Simulation summary

| Formula | Case | Functional | Remark | Result |
|---|---|---|---|---|
| amorphous gallium zinc oxide with an atomic Ga:Zn ratio of 1:2 | O atom (bonded to 4 Zn; 3.66 Å from the defect) at an O vacancy holding one H (charge -1; as H on metal; the missing O was bonded to 1 Ga and 3 Zn; nearest metals Ga at 1.7 Å, Zn at 1.9 Å, Zn at 2.1 Å, Zn at 2.3 Å and Ga at 3.5 Å) | DFT-r2SCAN | such values missed their lab check; a learned potential made the glass; metals trap two of the electrons, and in HSE06 such forms are almost never as stable as charge +1 | quadrupole coupling C_Q of ¹⁷O 1.70 MHz; field-gradient asymmetry η 0.28 |
| Ga2O3 in the amorphous phase | O atom (bonded to 3 Ga at 1.86 to 1.95 Å), defect-free, quenched sample 8 | DFT-r2SCAN | such values missed their lab check; a learned potential made the glass | quadrupole coupling C_Q of ¹⁷O 6.18 MHz; field-gradient asymmetry η 0.49 |
| amorphous In-Ga oxide (In:Ga = 2:1) | O atom (bonded to 3 In and 1 Ga at 2.13 to 2.19 Å), defect-free, quenched sample 8 | DFT-r2SCAN | such values missed their lab check; a learned potential made the glass; the sign means little, as η is near 1 | quadrupole coupling C_Q of ¹⁷O 3.30 MHz; field-gradient asymmetry η 0.91 |
| amorphous In-Ga-Zn oxide (In:Ga:Zn = 3:2:1) | O atom (bonded to 1 In and 2 Ga; to 2 In and 2 Ga without the defect; 1.54 Å from the defect) at an O vacancy (charge +2; the missing O was bonded to 1 In and 2 Ga; nearest metals Ga at 1.9 Å, Ga at 2.1 Å, In at 2.1 Å, In at 3.3 Å and Ga at 3.5 Å) | HSE06 on r2SCAN geometries | such values missed their lab check; a learned potential made the glass; includes a lasting rearrangement of the glass | quadrupole coupling C_Q of ¹⁷O 4.96 MHz |
| amorphous mixed oxide of indium, gallium and zinc in the atomic proportions 1:2:1 | O atom (bonded to 2 Ga and 1 Zn; 3.79 Å from the defect) at an O vacancy (charge +2; the missing O was bonded to 2 In, 1 Ga and 1 Zn; nearest metals Ga at 2.1 Å, In at 2.3 Å, Zn at 2.6 Å, In at 3.1 Å and Zn at 3.3 Å) | DFT-r2SCAN | such values missed their lab check; a learned potential made the glass | quadrupole coupling C_Q of ¹⁷O 4.96 MHz; field-gradient asymmetry η 0.24 |
| amorphous mixed oxide of indium, gallium and zinc in the atomic proportions 2:1:3 | O atom (bonded to 4 Zn; 3.41 Å from the defect) at an O vacancy holding one H (charge +1; as H on metal; the missing O was bonded to 2 In and 2 Zn; nearest metals Zn at 2.0 Å, In at 2.3 Å, In at 2.3 Å, Zn at 3.0 Å and Zn at 3.1 Å) | DFT-r2SCAN | such values missed their lab check; a learned potential made the glass | quadrupole coupling C_Q of ¹⁷O 2.41 MHz; field-gradient asymmetry η 0.52 |
| amorphous mixed oxide of indium, gallium and zinc in the atomic proportions 3:1:1 | O atom (bonded to 3 In; to 4 In without the defect; 1.47 Å from the defect) at an O vacancy (charge +2; the missing O was bonded to 4 In; nearest metals In at 2.2 Å, In at 2.5 Å, In at 2.6 Å, In at 2.7 Å and In at 3.1 Å) | HSE06 on r2SCAN geometries | such values missed their lab check; a learned potential made the glass | quadrupole coupling C_Q of ¹⁷O -2.65 MHz |
| amorphous gallium zinc oxide with an atomic Ga:Zn ratio of 2:1 | O atom (bonded to 2 Ga and 1 Zn; 2.34 Å from the defect) at interstitial H (charge -1; as a hydroxyl; nearest metals Ga at 2.4 Å, Ga at 2.6 Å, Ga at 2.9 Å, Zn at 3.0 Å and Ga at 3.1 Å) | LAK on r2SCAN geometries | such values missed their lab check; a learned potential made the glass; metals trap two of the electrons | quadrupole coupling C_Q of ¹⁷O 4.61 MHz |
| amorphous indium gallium oxide with an atomic In:Ga ratio of 1:2 | O atom (bonded to 2 In and 1 Ga; 3.34 Å from the defect) at an O vacancy (charge +2; the missing O was bonded to 3 Ga; nearest metals Ga at 1.9 Å, Ga at 2.2 Å, Ga at 2.6 Å, In at 2.8 Å and Ga at 3.1 Å) | LAK on r2SCAN geometries | such values missed their lab check; a learned potential made the glass; includes a lasting rearrangement of the glass | quadrupole coupling C_Q of ¹⁷O 4.19 MHz |
| amorphous mixed oxide of indium, gallium and zinc in the atomic proportions 2:3:1 | O atom (bonded to 2 In and 1 Ga at 1.84 to 2.19 Å), defect-free, quenched sample 7 | DFT-r2SCAN | such values missed their lab check; a learned potential made the glass | quadrupole coupling C_Q of ¹⁷O 5.34 MHz; field-gradient asymmetry η 0.72 |
| amorphous gallium zinc oxide with an atomic Ga:Zn ratio of 1:1 | O atom (bonded to 2 Ga and 1 Zn at 1.81 to 1.93 Å), defect-free, quenched sample 6 | HSE06 on r2SCAN geometries | such values missed their lab check; a learned potential made the glass | quadrupole coupling C_Q of ¹⁷O 5.01 MHz |
| amorphous indium gallium oxide with an atomic In:Ga ratio of 1:1 | O atom (neighbours Ga at 1.82 Å (which has 4 O), Ga at 2.05 Å (5 O), In at 2.19 Å (5 O); 2.48 Å from the defect) at an O vacancy with one H 3.3 Å away (charge -1; as H on metal; the missing O was bonded to 1 In and 2 Ga; the metals nearest to the vacant site are In at 1.5 Å, Ga at 1.7 Å, Ga at 2.7 Å, Ga at 3.5 Å and In at 3.7 Å) | HSE06 on r2SCAN geometries | such values missed their lab check; a learned potential made the glass; metals trap two of the electrons, and in HSE06 such forms are almost never as stable as charge +1 | quadrupole coupling C_Q of ¹⁷O 5.97 MHz; field-gradient asymmetry η 0.09 |